First-principles data

| Formula | Space group | Case | Functional | Remark | Result |
|---|---|---|---|---|---|
| RhSi | Pnma | I trapped at a vacancy of Si, I next to 6 Rh and 4 Si, including the vacancy's formation, I taken from HI with release of H2, removed Si referred to the pure element | r2SCAN+rVV10 on rescaled r2SCAN geometries | not checked against measurements | solution energy (without zero-point energy) 3.60 eV; solution energy (with zero-point energy from r2SCAN) 3.63 eV |
| an O vacancy holding one H in amorphous In-Sn-Zn oxide (In:Sn:Zn = 1:1:1) | - | mean over sites | HSE06 | a learned potential made the glass; not checked against measurements; the RPA puts such levels lower in energy; some of its traps are shallow in r2SCAN, and may ionise in a larger cell; at some sites another trap is over 1 eV lower | transition level below conduction band (+1/-1) -0.90 eV; transition level below conduction band (+1/-1, after any downhill hop at each charge) -1.07 eV |
| MoF6(ads) on B-precovered Mo(110) with an B areal density of 23.2 × 10^14 cm⁻² | - | simulation cell of 1.12 nm² in the surface plane | rev-vdW-DF2 | - | net Bader charge on the adsorbate -0.75 e; work function change on adsorption 0.25 eV |
| amorphous In-Zn oxide (In:Zn = 1:2) | - | O atom (bonded to 2 In and 2 Zn; 2.86 Å from the defect) at an O vacancy holding one H (charge +1; as H on metal; the missing O was bonded to 1 In and 3 Zn; nearest metals Zn at 1.9 Å, Zn at 1.9 Å, In at 2.4 Å, Zn at 2.8 Å and In at 3.0 Å) | LAK on r2SCAN geometries | such values missed their lab check; a learned potential made the glass; includes a lasting rearrangement of the glass | quadrupole coupling C_Q of ¹⁷O -2.92 MHz |
| tetragonal NbP (niobium phosphide) | I41md, no. 109 | isolated [110] wire in vacuum, 1.58 nm in diameter,, periodic Nb29P29 cell of 58 atoms, current parallel to the wire, at 300 K | PBEsol on rescaled r2SCAN geometries | not checked against measurements; partly reconstructed from the ideal cut; functionals differ widely on its moments | ballistic conductance 5.48 G₀; ballistic conductance per cross-sectional area 0.219 ×10¹⁵ S/m²; ratio to the bulk's ballistic conductance per area 3.05; ratio to the bulk's conductivity (at the same constant relaxation time) 0.983; share of the ballistic conductance in the majority spin channel 52 % |
| MgBr2 (top)/GaSe (bottom) bilayer with antiparallel orientation and AbbA BaC stacking | - | bottom-up stacking notation, uppercase anions, strained into a commensurate 1×1 cell | LDA | not checked against measurements | valence band maximum relative to the vacuum above -5.825 eV; conduction band minimum relative to the vacuum above -3.818 eV |
| tetragonal ordered In0.5Al0.5P | P-4m2, no. 115 | substitutional Bi on the In site (BiIn) | r2SCAN with HSE06 band edges | - | zero phonon line (electron capture at charge +1) 1.31 eV; relaxation energy (electron capture at charge +1) 0.16 eV; mean phonon energy (electron capture at charge +1) 40 meV; lower bound on the Huang Rhys factor (electron capture at charge +1) 4.0; classical barrier to nonradiative capture (electron capture at charge +1) 2.09 eV; emission width at 300 K (electron capture at charge +1) 0.23 eV |
| 180°-twisted heterobilayer of MgBr2 atop ZrSe2 sliding from the stacking sequence AbC AcB to AbC BaC | - | bottom-up stacking notation, uppercase anions, strained into a commensurate 1×1 cell | rev-vdW-DF2 | not checked against measurements; sensitive to the choice of valence shells | interlayer binding energy (in AbC AcB stacking) 15.36 meV/Å²; sliding barrier (out of AbC AcB stacking) 17.08 meV per unit cell; sliding barrier per area (out of AbC AcB stacking) 1.371 meV/Å²; sliding barrier (out of AbC BaC stacking) 7.47 meV per unit cell; peak interlayer shear stress (out of AbC AcB stacking) 285 MPa |